DFT results

Within r2SCAN+U, VAlCa₂O₅ (Cm) (at a temperature of 300 K) is found to have a third-order force as a percentage of the second-order force for classical thermal displacements of 15, a four-phonon percentage of the total scattering rate of heat-carrying phonons of 11 and a percentage contribution of tunneling to thermal conductivity of 18. DyAlO3 (Pnma) (at 300 K) was studied in DFT (r2SCAN), where its frequency ω at which the normalized cumulative κL of 100 nm grains reaches 50% equals 86 cm⁻¹ and its frequency ω at which the normalized cumulative κL of 100 nm grains reaches 90% equals 436 cm⁻¹. Ba2Fe2O5 (Imma) (at 300 K) was studied in r2SCAN+U, where its median free path ℓ of the phonons that carry heat equals 8.2 nm, its median vg of heat-carrying phonons equals 2.8 km s⁻¹ and its median lifetime of heat-carrying phonons equals 3.1 ps. Within r2SCAN+U and HSE06, Rb2NaMnF6 (I4/mmm) is found to have a wavenumber of the most intense infrared band of 554 cm⁻¹, an intensity of the strongest IR band of 807 km/mol, a summed IR intensity ΣI_IR of 1901 km/mol and a highest polar LO phonon frequency of 614 cm⁻¹. Zn₂EuAs₂ (P3̄m1) was studied in DFT (r2SCAN), where its square root of the per-axis mean-square displacement (MSD) of Eu at 298 K equals 0.092 Å, its square root of the per-axis mean-square displacement (MSD) of Zn at 298 K equals 0.105 Å and its square root of the per-axis mean-square displacement (MSD) of As at 298 K equals 0.086 Å. Within DFT (r2SCAN), ZnBeSi₂P₄ (I4̄) is found to have a square root of the per-axis mean-square displacement (MSD) of Be at 0 K of 0.067 Å, a square root of the per-axis mean-square displacement (MSD) of Zn at 0 K of 0.044 Å, a square root of the per-axis mean-square displacement (MSD) of Si at 0 K of 0.047 Å and a square root of the per-axis mean-square displacement (MSD) of P at 0 K of 0.046 Å. ZnSnAsP (I212121) was studied in HSE06 with spin–orbit coupling, where its intrinsic Seebeck coefficient along the a axis at 600 K equals -627 μV/K, its intrinsic Seebeck coefficient along the a axis at 900 K equals -381 μV/K, its intrinsic Seebeck coefficient along the b axis at 600 K equals -621 μV/K, its intrinsic Seebeck coefficient along the b axis at 900 K equals -375 μV/K, its thermoelectric power of the undoped crystal parallel to the c axis at 600 K equals -632 μV/K and its thermoelectric power of the undoped crystal parallel to the c axis at 900 K equals -378 μV/K. Ba2NbN3 (C2/c) was studied in DFT (r2SCAN), where its E_form equals -1.3 eV per atom. Within DFT (r2SCAN), CsCl-type CoSi (Pm-3m) is found to have a Co-projected ⟨ωph⟩ of 215 cm⁻¹ and a Si-projected ⟨ωph⟩ of 311 cm⁻¹. Electron transport in MgCu₂GeSe₄ (I4̄2m) was studied in r2SCAN with spin–orbit coupling (remark: The undoped crystal's own electrons and holes change the coefficient by 10 μV/K or more up to 10¹⁸ per cm³ at 600 K and up to 10¹⁹ at 900 K, and the second set's often at heavier doping and lower temperature too. Those values hang on the gap, and on giving electrons and holes the same relaxation time. r2SCAN usually makes a gap too narrow. HSE06 gives these bands a gap of 1.15 eV), where its Seebeck coefficient at 900 K and a carrier concentration of 1e+18 cm⁻³ equals -182 μV/K, its Seebeck coefficient at 900 K and a carrier concentration of 1e+19 cm⁻³ equals -230 μV/K and its Seebeck coefficient at 900 K and a carrier concentration of 1e+20 cm⁻³ equals -156 μV/K. GaLaSe₂ (Pm) was studied in r2SCAN and r2SCAN+rVV10, where its total (electronic + ionic) dielectric constant equals 21. ordered InSb₀.₇₅As₀.₂₅ (P4̄3m) (at a temperature of 300 K) was studied in r2SCAN+rVV10, where its third-order force as a percentage of the second-order force for classical thermal displacements equals 19, its four-phonon percentage of the total scattering rate of heat-carrying phonons equals 23 and its percentage contribution of tunneling to thermal conductivity equals 2. Within DFT (r2SCAN), HfCa₂O₄ (Pbca) is found to have a root-mean-square displacement of calcium atoms along a at 298 K of 0.086 Å, a Ca rms displacement from equilibrium along b, ⟨u_b²⟩^(1/2), at 298 K of 0.087 Å, a root-mean-square displacement of calcium along the c axis at 298 K of 0.074 Å, a root-mean-square displacement of hafnium atoms along a at 298 K of 0.059 Å, a Hf rms displacement from equilibrium along b, ⟨u_b²⟩^(1/2), at 298 K of 0.058 Å and a root-mean-square displacement of hafnium along the c axis at 298 K of 0.066 Å. CsLi₂O₃H₃ (P2₁/m) was studied in DFT (r2SCAN), where its square root of the per-axis mean-square displacement (MSD) of Cs at 0 K equals 0.047 Å, its square root of the per-axis mean-square displacement (MSD) of Li at 0 K equals 0.084 Å, its square root of the per-axis mean-square displacement (MSD) of O at 0 K equals 0.073 Å and its square root of the per-axis mean-square displacement (MSD) of H at 0 K equals 0.147 Å. Rh₆MgP₄ (P6̄m2) was studied in DFT (r2SCAN), where its Drude plasma frequency equals 2.6 eV, its vF,rms equals 0.31 ×10⁶ m/s, its DOS at EF summed over both spin channels equals 0.35 per eV per atom, its Eliashberg coupling constant λ equals 0.51, its electron–phonon transport coupling constant λtr equals 0.56 and its phonon energy at which the cumulative transport electron-phonon coupling reaches half its total equals 14 meV. Pa6NpN12 (R-3) was studied in DFT (r2SCAN), where its root-mean-square displacement of protactinium along the c axis at 298 K equals 0.052 Å, its u_rms,⊥c(Pa, 298 K) equals 0.052 Å, its root-mean-square displacement of neptunium along the c axis at 298 K equals 0.050 Å, its u_rms,⊥c(Np, 298 K) equals 0.046 Å, its root-mean-square displacement of nitrogen along the c axis at 298 K equals 0.073 Å and its u_rms,⊥c(N, 298 K) equals 0.075 Å. Within r2SCAN with spin–orbit coupling, electrons in SiTe2 (P21/c) (remark: The undoped crystal's own electrons and holes change the coefficient by 10 μV/K or more up to 10¹⁸ per cm³ at 900 K, and the second set's often at heavier doping and lower temperature too. Those values hang on the gap, and on giving electrons and holes the same relaxation time. r2SCAN usually makes a gap too narrow. HSE06 gives these bands a gap of 1.17 eV) is found to have a Seebeck coefficient at 600 K and a carrier concentration of 1e+18 cm⁻³ of -552 μV/K, a Seebeck coefficient at 600 K and a carrier concentration of 1e+19 cm⁻³ of -355 μV/K, a Seebeck coefficient at 600 K and a carrier concentration of 1e+20 cm⁻³ of -172 μV/K and a Seebeck coefficient at 600 K and a carrier concentration of 1e+21 cm⁻³ of -57 μV/K. LaRhP (I41md) was studied in DFT (r2SCAN), where its average self-force constant of La equals 87 N/m, its average self-force constant of Rh equals 105 N/m and its average self-force constant of P equals 128 N/m. Within HSE06 with spin–orbit coupling, mobile holes (h⁺) in AlNb₃P₆O₂₄ (R3) (remark: The holes are so heavy that they may hop rather than move in bands, which the calculation assumes) is found to have a Seebeck coefficient at 900 K and a carrier concentration of 1e+18 cm⁻³ of 819 μV/K, a Seebeck coefficient at 900 K and a carrier concentration of 1e+19 cm⁻³ of 621 μV/K, a Seebeck coefficient at 900 K and a carrier concentration of 1e+20 cm⁻³ of 422 μV/K and a Seebeck coefficient at 900 K and a carrier concentration of 1e+21 cm⁻³ of 222 μV/K. GaOF (P4₁2₁2) was studied in DFT (r2SCAN), where its phonon free energy Fph(50 K) equals 66 meV atom⁻¹, its phonon free energy Fph(100 K) equals 65 meV atom⁻¹, its phonon free energy Fph(200 K) equals 56 meV atom⁻¹, its phonon free energy Fph(298 K) equals 40 meV atom⁻¹, its phonon free energy Fph(600 K) equals -47 meV atom⁻¹ and its phonon free energy Fph(1000 K) equals -217 meV atom⁻¹. Within DFT (r2SCAN), Ti₃GeO₈ (C222) is found to have an elastic compliance constant s11 at T = 0 K of 5.38 1/TPa, an elastic compliance constant s22 at T = 0 K of 7.00 1/TPa, an elastic compliance constant s33 at T = 0 K of 5.36 1/TPa, an elastic compliance constant s12 at T = 0 K of -2.11 1/TPa, an elastic compliance constant s13 at T = 0 K of -2.08 1/TPa and an elastic compliance constant s23 at T = 0 K of -2.08 1/TPa. Within DFT (r2SCAN), LaRhSi2 (Cmcm) is found to have a percent change in lattice parameter a per 1% change in volume of 0.42, a percent change in lattice parameter b per 1% change in volume of 0.23 and a percent change in lattice parameter c per 1% change in volume of 0.35. InCu₃O₆ (Cmmm) was studied in DFT (r2SCAN), where its root-mean-square displacement of oxygen atoms along a at 298 K equals 0.070 Å, its O rms displacement from equilibrium along b, ⟨u_b²⟩^(1/2), at 298 K equals 0.071 Å and its root-mean-square displacement of oxygen along the c axis at 298 K equals 0.078 Å. Mobile holes (h⁺) in lanthanum borogermanate stillwellite (P3₁) was studied in HSE06 with spin–orbit coupling, where its Seebeck coefficient at room temperature and a carrier concentration of 1e+18 cm⁻³ equals 720 μV/K, its Seebeck coefficient at room temperature and a carrier concentration of 1e+19 cm⁻³ equals 522 μV/K, its Seebeck coefficient at room temperature and a carrier concentration of 1e+20 cm⁻³ equals 322 μV/K and its Seebeck coefficient at room temperature and a carrier concentration of 1e+21 cm⁻³ equals 110 μV/K.